Calculated properties

According to DFT-r2SCAN, rhombohedral Co₃AgCu₃(112̄0) in R3m (6.4 Å thick) has an E_vac − E_F of 4.34 eV.
At the HSE12 level, the (010) surface of Ba3Ag2Sn2 in C2/m (12.4 Å film) shows an E_vac − E_F of 2.59 eV.
According to HSE12s, monoclinic Pd₆CuGa₅(001) in P2/m (6.1 Å thick) has an E_vac − E_F of 4.61 eV.
According to DFT-r2SCAN, hexagonal La₆GaSb₂(101̄0) in P6̄2m (14.7 Å thick) has an E_vac − E_F of 2.87 eV.
At the DFT (LDA) level, the (100) surface of Sc2Se in Pnma (3.6 Å film) shows an E_vac − E_F of 3.69 eV.
At the v2-sregTM level, a (110)-oriented slab of VPt₈ (slab thickness of about 12 Å) shows an E_vac − E_F of 5.43 eV.
According to DFT-PBEsol, the (010) surface of Ba6Mg2In in Fmmm (14.9 Å film) has an E_vac − E_F of 2.50 eV.
At the vdW-DF level, monoclinic TiTa₂W₂Mo₄(100) in C2/m (19.2 Å thick) shows an E_vac − E_F of 3.87 eV.